According to PET-OMAD-S (machine-learned potential), GaAg₇ [Fmmm] has a formation energy of -0.02 eV/atom.